Calculated properties

Formula & System & Theory & Remark & Result \\
\hline
H_i defect in amorphous In-Zn oxide, cation ratio In:Zn = 1:3 & 0 charge state, H–Zn bond lengths 1.74 Å and 1.76 Å, shortest H···O distance 2.41 Å & r²SCAN & a learned potential made the glass & Bader charge of H -0.22 e \\
reaction cyclo[C(CH3)CH2CH2CHCH]* → MeCpH* + H* on Si-terminated PtSi(011) (axes b < a < c) & MeCpH: 1-methylcyclopentadiene & RPBE//rev-vdW-DF2 & not checked against measurements & reaction energy relative to isolated adsorbed species, without coadsorbate interactions -0.37 eV \\